DFT results

According to r2SCAN, NbV8W3 (P3m1) has a mean Nb Bader volume of 15.4 Å³, a mean V Bader volume of 11.9 Å³ and a mean W Bader volume of 20.4 Å³. According to r2SCAN, intermetallic Ba6MgGa (I4/mmm, No. 139) has a formation energy from the elements of -0.12 eV atom⁻¹. According to r2SCAN, La2MgAlN (P4/mmm) has a formation energy from the elements of -0.74 eV atom⁻¹. According to r2SCAN+SOC, FeCu4Zn5 (P4/mmm) has a spin magnetization of 0.25 T. According to r2SCAN, intermetallic Sc8PdAu2 (C2/m, No. 12) has a density of states at the Fermi level with spin-orbit coupling of 0.45 per eV per atom. At the r2SCAN level, intermetallic Zr8Fe2Pd (C2/m, No. 12) shows an average Zr Bader charge of 0.79 e, an average Fe Bader charge of -2.09 e and an average Pd Bader charge of -2.12 e. At the r2SCAN level, intermetallic Ba2Zn7Al (P-4m2, No. 115) (remark: metallic, and in good metals electrons carry most of the heat) shows a B/G of 3.43, a vl of 3.30 km/s, a sound velocity vT (shear mode) of 1.51 km/s, a mean sound velocity vm of 1.70 km/s, a Debye temperature θD of 181 K and an amorphous limit of the lattice thermal conductivity of 0.45 W/(m·K). According to r2SCAN, Mg2CrTaN4 (magnesium chromium tantalum nitride) (P2/m, No. 10) has a cell volume per atom of 10.0 Å^3/atom.